Simulation summary

compound	symmetry	method	bulk modulus K [GPa]
tetragonal Al₂Ag₂La	No. 129	PET-MAD-S 1.6 (machine-learned potential)	76
tetragonal TiHf₂Si₂	No. 127	SevenNet-0 (machine-learned potential)	145
tetragonal ordered Ta₀.₇₅Nb₀.₂₅Ru	No. 123	MACE-MPA-0 (machine-learned potential)	208
tetragonal AuPt₃Zr₂Hf₂	No. 107	r²SCAN	135
monoclinic Pb₃S₂Te	No. 15	GGA-PBEsol	51
orthorhombic ordered In₀.₅Ga₀.₅As	No. 65	r²SCAN	59
Li2TlMnBr6	P-1	PET-OMat-S (machine-learned potential)	13
tetragonal NiPt₅Co₄	No. 123	GGA-PBEsol	253
triclinic CoPdAg₂F₆	No. 2	GGA-PBEsol	67
tetragonal Ru₄Zr₅Sc	No. 123	PET-OMat-S (machine-learned potential)	119
Cs₃HSe₂O₈ phase III	-	GGA-PBEsol	18
monoclinic InAgMgSeS₂	No. 8	GGA-PBEsol	57
hexagonal LuRbO₂	No. 194	MACE-MPA-0 (machine-learned potential)	83
monoclinic Mo₈W₂Nb	No. 12	PET-OMat-S (machine-learned potential)	250
rhombohedral ordered Cd₀.₂Hg₀.₈Se₀.₄Te₀.₆	No. 160	GGA-PBEsol	45
hexagonal Al₃NiPt₂Zr₃	No. 189	MACE-MPA-0 (machine-learned potential)	140